First-principles data

Ba3Sr4O7 in Immm, -3.6% uniaxial strain along [001]
functional: PBEsol0+SOC
calculated energy band gap: 4.37 eV

Li3ScBi2 in P-3m1
functional: hybrid DFT (HSE06)
heat of formation: -0.71 eV per atom

rhombohedral perovskite potassium niobate, under uniaxial strain of +1.5% in the [1-100] direction
functional: DFT (r2SCAN)
min. optical phonon freq. at Γ (imag. as negative): 171.1 cm^-1
mean clamped-ion dielectric constant: 4.850
static refractive index n(0) averaged over directions: 2.202
experiment: unstrained KNbO3 (Amm2): electronic permittivity 4.69, refractive index 2.3

rhombohedral Al₅As₂P₃ in R3m, (0001) plane strained biaxially by +1.5%
functional: DFT (r2SCAN)
lattice constant a: 3.989 angstrom
c lattice constant: 47.78 angstrom
theoretical density: 2.858 g/cc
average nearest-neighbor distance ⟨dNN⟩: 2.402 angstrom
distance from aluminum to the closest atom in its first coordination shell: 2.374 angstrom
first-shell Al bond distance (max.): 2.457 angstrom

monoclinic Hg₃TeS₂ in C2
functional: DD-r2SCANH
calculated energy band gap: 2.19 eV

cubic NbRhCu₄ in F-43m, at 9 gigapascals
functional: PET-MAD-S 1.6 (machine-learned potential)
remark: without LO-TO splitting
highest Γ-point phonon frequency: 426 cm^-1

orthorhombic MnInSi in Pmmm
functional: hybrid DFT (HSE06)
magnetic moment: 0.00 μB/atom

trigonal HfTi₂Se₆ in P-31m
functional: BEEF-vdW
volume: 25.2 Å³/atom

HgZn2CdTe4 in Pm
functional: hybrid DFT (HSE06)
mean interatomic distance between zinc and its 4 nearest neighbouring atoms: 2.678 angstrom
mean interatomic distance between cadmium and its 4 nearest neighbouring atoms: 2.826 angstrom

Nb7Pt in I4/mmm
functional: MACE-MPA-0 (machine-learned potential)
B0: 216 GPa

tetragonal LiMg₂AlO₄ in I-42m
functional: MACE-MPA-0 (machine-learned potential)
min. optical phonon freq. at Γ (imag. as negative): 256.5 cm^-1

monoclinic Fr₃HBrCl in C2/m
functional: DFT (PBEsol)
vt (polycrystal): 1.037 km/s
θD from the mean sound velocity: 99.04 K